Within PBE, hcp nickel (P63/mmc) (spins alternating (0001) planes) (remark: doubtful) is found to have a near-Fermi-level density of states (DOS, window half-width ≈ 0.4 eV) of 2.219 states/eV per atom.